Computed values

At the scalar-relativistic r2SCAN level, an isolated pair of neutral Sb and I atoms (lowest electronic state found, the interaction energy over the bare nuclei's repulsion) (remark: not checked against measurements) shows a Coulomb screening function at an internuclear distance of 0.35 Å of 0.0879, a Coulomb screening function at an internuclear distance of 0.4 Å of 0.0704, a Coulomb screening function at an internuclear distance of 0.45 Å of 0.0573, a Coulomb screening function at an internuclear distance of 0.5 Å of 0.0471, a Coulomb screening function at an internuclear distance of 0.6 Å of 0.0318 and a Coulomb screening function at an internuclear distance of 0.7 Å of 0.0220.

According to scalar-relativistic r2SCAN, a two-atom system of uncharged B and Te in free space (state: lowest found, ratio: interaction energy / unscreened nuclear repulsion energy) (remark: not checked against measurements) has a Coulomb screening function at an internuclear distance of 1.6 Å of -0.000621 and a Coulomb screening function at an internuclear distance of 1.8 Å of -0.00185.

At the scalar-relativistic r2SCAN level, a two-atom system of uncharged Y and Te in free space (state: lowest found, ratio: interaction energy / unscreened nuclear repulsion energy) (remark: not checked against measurements) shows a Coulomb screening function at an internuclear distance of 0.35 Å of 0.0967, a Coulomb screening function at an internuclear distance of 0.4 Å of 0.0759, a Coulomb screening function at an internuclear distance of 0.45 Å of 0.0609, a Coulomb screening function at an internuclear distance of 0.5 Å of 0.0500, a Coulomb screening function at an internuclear distance of 0.6 Å of 0.0349 and a Coulomb screening function at an internuclear distance of 0.7 Å of 0.0242.

At the scalar-relativistic r2SCAN level, an isolated pair of neutral Mn and Ta atoms (lowest electronic state found, the interaction energy over the bare nuclei's repulsion) (remark: not checked against measurements; lacks spin-orbit coupling, which matters here) shows a Coulomb screening function at an internuclear distance of 1 Å of 0.00450, a Coulomb screening function at an internuclear distance of 1.1 Å of 0.00283, a Coulomb screening function at an internuclear distance of 1.2 Å of 0.00172, a Coulomb screening function at an internuclear distance of 1.3 Å of 0.000974, a Coulomb screening function at an internuclear distance of 1.4 Å of 0.000494 and a Coulomb screening function at an internuclear distance of 1.5 Å of 0.000197.

At the scalar-relativistic r2SCAN level, an isolated pair of neutral S and Ar atoms (lowest electronic state found, the interaction energy over the bare nuclei's repulsion) (remark: not checked against measurements) shows a Coulomb screening function at an internuclear distance of 1.6 Å of 0.00215, a Coulomb screening function at an internuclear distance of 1.8 Å of 0.00115, a Coulomb screening function at an internuclear distance of 2 Å of 0.000791, a Coulomb screening function at an internuclear distance of 2.2 Å of 0.000737, a Coulomb screening function at an internuclear distance of 2.4 Å of 0.000414 and a Coulomb screening function at an internuclear distance of 2.6 Å of 0.000211.

According to scalar-relativistic r2SCAN, an isolated pair of neutral Mg and Re atoms (lowest electronic state found, the interaction energy over the bare nuclei's repulsion) (remark: not checked against measurements) has a Coulomb screening function at an internuclear distance of 0.25 Å of 0.165, a Coulomb screening function at an internuclear distance of 0.3 Å of 0.126, a Coulomb screening function at an internuclear distance of 0.35 Å of 0.0978, a Coulomb screening function at an internuclear distance of 0.4 Å of 0.0778, a Coulomb screening function at an internuclear distance of 0.45 Å of 0.0626 and a Coulomb screening function at an internuclear distance of 0.5 Å of 0.0505.

According to scalar-relativistic r2SCAN, an isolated pair of neutral Tc and Os atoms (lowest electronic state found, the interaction energy over the bare nuclei's repulsion) (remark: not checked against measurements) has a Coulomb screening function at an internuclear distance of 0.8 Å of 0.0112, a Coulomb screening function at an internuclear distance of 0.9 Å of 0.00737 and a Coulomb screening function at an internuclear distance of 1 Å of 0.00486.

At the scalar-relativistic r2SCAN level, a two-atom system of uncharged Be and V in free space (state: lowest found, ratio: interaction energy / unscreened nuclear repulsion energy) (remark: not checked against measurements; r2SCAN's free V atom has a configuration that isn't the lowest in CCSD(T)) shows a Coulomb screening function at an internuclear distance of 1.2 Å of 0.00750, a Coulomb screening function at an internuclear distance of 1.3 Å of 0.00595, a Coulomb screening function at an internuclear distance of 1.4 Å of 0.00431, a Coulomb screening function at an internuclear distance of 1.5 Å of 0.00298, a Coulomb screening function at an internuclear distance of 1.6 Å of 0.00181 and a Coulomb screening function at an internuclear distance of 1.8 Å of 0.000178.

According to scalar-relativistic r2SCAN, a two-atom system of uncharged F and Mn in free space (state: lowest found, ratio: interaction energy / unscreened nuclear repulsion energy) (remark: not checked against measurements) has a Coulomb screening function at an internuclear distance of 0.9 Å of 0.0135, a Coulomb screening function at an internuclear distance of 1 Å of 0.00904, a Coulomb screening function at an internuclear distance of 1.1 Å of 0.00546, a Coulomb screening function at an internuclear distance of 1.2 Å of 0.00272, a Coulomb screening function at an internuclear distance of 1.3 Å of 0.000762 and a Coulomb screening function at an internuclear distance of 1.4 Å of -0.000557.

At the scalar-relativistic r2SCAN level, a two-atom system of uncharged Ti and Lu in free space (state: lowest found, ratio: interaction energy / unscreened nuclear repulsion energy) (remark: not checked against measurements; r2SCAN's free Ti atom has a configuration that isn't the lowest in CCSD(T)) shows a Coulomb screening function at an internuclear distance of 1 Å of 0.00564, a Coulomb screening function at an internuclear distance of 1.1 Å of 0.00385, a Coulomb screening function at an internuclear distance of 1.2 Å of 0.00264, a Coulomb screening function at an internuclear distance of 1.3 Å of 0.00181, a Coulomb screening function at an internuclear distance of 1.4 Å of 0.00121 and a Coulomb screening function at an internuclear distance of 1.5 Å of 0.000793.

According to scalar-relativistic r2SCAN, a two-atom system of uncharged Ti and Os in free space (state: lowest found, ratio: interaction energy / unscreened nuclear repulsion energy) (remark: not checked against measurements) has a Coulomb screening function at an internuclear distance of 0.7 Å of 0.0193, a Coulomb screening function at an internuclear distance of 0.8 Å of 0.0125 and a Coulomb screening function at an internuclear distance of 0.9 Å of 0.00810.

At the scalar-relativistic r2SCAN level, a two-atom system of uncharged Li and I in free space (state: lowest found, ratio: interaction energy / unscreened nuclear repulsion energy) (remark: not checked against measurements) shows a Coulomb screening function at an internuclear distance of 0.1 Å of 0.462, a Coulomb screening function at an internuclear distance of 0.125 Å of 0.399, a Coulomb screening function at an internuclear distance of 0.15 Å of 0.350, a Coulomb screening function at an internuclear distance of 0.2 Å of 0.278, a Coulomb screening function at an internuclear distance of 0.25 Å of 0.221 and a Coulomb screening function at an internuclear distance of 0.3 Å of 0.176.

At the scalar-relativistic r2SCAN level, a two-atom system of uncharged Rb and Sb in free space (state: lowest found, ratio: interaction energy / unscreened nuclear repulsion energy) (remark: not checked against measurements) shows a Coulomb screening function at an internuclear distance of 2.2 Å of 0.000243, a Coulomb screening function at an internuclear distance of 2.4 Å of 0.000124, a Coulomb screening function at an internuclear distance of 2.6 Å of 1.48e-05, a Coulomb screening function at an internuclear distance of 2.8 Å of -5.27e-05 and a Coulomb screening function at an internuclear distance of 3 Å of -9.92e-05.

At the scalar-relativistic r2SCAN level, an isolated pair of neutral K and Hf atoms (lowest electronic state found, the interaction energy over the bare nuclei's repulsion) (remark: not checked against measurements) shows a Coulomb screening function at an internuclear distance of 0.7 Å of 0.0208, a Coulomb screening function at an internuclear distance of 0.8 Å of 0.0145 and a Coulomb screening function at an internuclear distance of 0.9 Å of 0.0101.

At the scalar-relativistic r2SCAN level, the Be + Be system (two neutral atoms in free space) (state: lowest found, ratio: interaction energy / unscreened nuclear repulsion energy) (remark: not checked against measurements) shows a Coulomb screening function at an internuclear distance of 1.2 Å of 0.0316, a Coulomb screening function at an internuclear distance of 1.3 Å of 0.0242, a Coulomb screening function at an internuclear distance of 1.4 Å of 0.0183, a Coulomb screening function at an internuclear distance of 1.5 Å of 0.0119, a Coulomb screening function at an internuclear distance of 1.6 Å of 0.00696 and a Coulomb screening function at an internuclear distance of 1.8 Å of 0.00108.

According to scalar-relativistic r2SCAN, a two-atom system of uncharged Na and Cd in free space (state: lowest found, ratio: interaction energy / unscreened nuclear repulsion energy) (remark: not checked against measurements) has a Coulomb screening function at an internuclear distance of 1.1 Å of 0.00895, a Coulomb screening function at an internuclear distance of 1.2 Å of 0.00632, a Coulomb screening function at an internuclear distance of 1.3 Å of 0.00452, a Coulomb screening function at an internuclear distance of 1.4 Å of 0.00328, a Coulomb screening function at an internuclear distance of 1.5 Å of 0.00243 and a Coulomb screening function at an internuclear distance of 1.6 Å of 0.00182.

At the scalar-relativistic r2SCAN level, an isolated pair of neutral K and As atoms (lowest electronic state found, the interaction energy over the bare nuclei's repulsion) (remark: not checked against measurements) shows a Coulomb screening function at an internuclear distance of 1.8 Å of 0.000949, a Coulomb screening function at an internuclear distance of 2 Å of 0.000527, a Coulomb screening function at an internuclear distance of 2.2 Å of 0.000197, a Coulomb screening function at an internuclear distance of 2.4 Å of -7.06e-05 and a Coulomb screening function at an internuclear distance of 2.6 Å of -0.000227.

At the scalar-relativistic r2SCAN level, a two-atom system of uncharged Be and Ta in free space (state: lowest found, ratio: interaction energy / unscreened nuclear repulsion energy) (remark: not checked against measurements) shows a Coulomb screening function at an internuclear distance of 0.15 Å of 0.309, a Coulomb screening function at an internuclear distance of 0.2 Å of 0.227, a Coulomb screening function at an internuclear distance of 0.25 Å of 0.172, a Coulomb screening function at an internuclear distance of 0.3 Å of 0.134, a Coulomb screening function at an internuclear distance of 0.35 Å of 0.107 and a Coulomb screening function at an internuclear distance of 0.4 Å of 0.0854.

At the scalar-relativistic r2SCAN level, a two-atom system of uncharged I and Hg in free space (state: lowest found, ratio: interaction energy / unscreened nuclear repulsion energy) (remark: not checked against measurements) shows a Coulomb screening function at an internuclear distance of 0.4 Å of 0.0591, a Coulomb screening function at an internuclear distance of 0.45 Å of 0.0466, a Coulomb screening function at an internuclear distance of 0.5 Å of 0.0376, a Coulomb screening function at an internuclear distance of 0.6 Å of 0.0254, a Coulomb screening function at an internuclear distance of 0.7 Å of 0.0172 and a Coulomb screening function at an internuclear distance of 0.8 Å of 0.0119.

At the scalar-relativistic r2SCAN level, an isolated pair of neutral Ti and Hf atoms (lowest electronic state found, the interaction energy over the bare nuclei's repulsion) (remark: not checked against measurements; r2SCAN's free Ti atom has a configuration that isn't the lowest in CCSD(T); lacks spin-orbit coupling, which matters here) shows a Coulomb screening function at an internuclear distance of 1 Å of 0.00560, a Coulomb screening function at an internuclear distance of 1.1 Å of 0.00380, a Coulomb screening function at an internuclear distance of 1.2 Å of 0.00257, a Coulomb screening function at an internuclear distance of 1.3 Å of 0.00167, a Coulomb screening function at an internuclear distance of 1.4 Å of 0.00104 and a Coulomb screening function at an internuclear distance of 1.5 Å of 0.000604.

At the scalar-relativistic r2SCAN level, an isolated pair of neutral Be and Mg atoms (lowest electronic state found, the interaction energy over the bare nuclei's repulsion) (remark: not checked against measurements) shows a Coulomb screening function at an internuclear distance of 0.6 Å of 0.0881, a Coulomb screening function at an internuclear distance of 0.7 Å of 0.0631, a Coulomb screening function at an internuclear distance of 0.8 Å of 0.0469, a Coulomb screening function at an internuclear distance of 0.9 Å of 0.0363, a Coulomb screening function at an internuclear distance of 1 Å of 0.0292 and a Coulomb screening function at an internuclear distance of 1.1 Å of 0.0241.

At the scalar-relativistic r2SCAN level, an isolated pair of neutral B and Fe atoms (lowest electronic state found, the interaction energy over the bare nuclei's repulsion) (remark: not checked against measurements) shows a Coulomb screening function at an internuclear distance of 0.8 Å of 0.0206, a Coulomb screening function at an internuclear distance of 0.9 Å of 0.0127, a Coulomb screening function at an internuclear distance of 1 Å of 0.00747, a Coulomb screening function at an internuclear distance of 1.1 Å of 0.00403, a Coulomb screening function at an internuclear distance of 1.2 Å of 0.00170 and a Coulomb screening function at an internuclear distance of 1.3 Å of 0.000117.

At the scalar-relativistic r2SCAN level, an isolated pair of neutral Rb and Tc atoms (lowest electronic state found, the interaction energy over the bare nuclei's repulsion) (remark: not checked against measurements) shows a Coulomb screening function at an internuclear distance of 0.3 Å of 0.128, a Coulomb screening function at an internuclear distance of 0.4 Å of 0.0809, a Coulomb screening function at an internuclear distance of 0.45 Å of 0.0652, a Coulomb screening function at an internuclear distance of 0.5 Å of 0.0517, a Coulomb screening function at an internuclear distance of 0.6 Å of 0.0340 and a Coulomb screening function at an internuclear distance of 0.7 Å of 0.0238.

At the scalar-relativistic r2SCAN level, a two-atom system of uncharged Fe and Ni in free space (state: lowest found, ratio: interaction energy / unscreened nuclear repulsion energy) (remark: not checked against measurements) shows a Coulomb screening function at an internuclear distance of 0.25 Å of 0.186, a Coulomb screening function at an internuclear distance of 0.3 Å of 0.144, a Coulomb screening function at an internuclear distance of 0.35 Å of 0.115, a Coulomb screening function at an internuclear distance of 0.4 Å of 0.0925, a Coulomb screening function at an internuclear distance of 0.45 Å of 0.0713 and a Coulomb screening function at an internuclear distance of 0.5 Å of 0.0551.